First-principles data

Task: estimate the r2SCAN result for cubic Al1 As1 (F4̄3m) (under a constant hydrostatic pressure of 8 GPa, in shear on (111) along [11-2], other stresses relaxed, stress and strain counted from the hydrostatic state).
Answer: enthalpy of deformation (1.4% strain in shear) 0.4 meV/atom, enthalpy of deformation (3.5% strain in shear) 2.7 meV/atom, enthalpy of deformation (7% strain in shear) 10.2 meV/atom, enthalpy of deformation (10.5% strain in shear) 21.8 meV/atom, enthalpy of deformation (14% strain in shear) 36.8 meV/atom and enthalpy of deformation (17.5% strain in shear) 54.4 meV/atom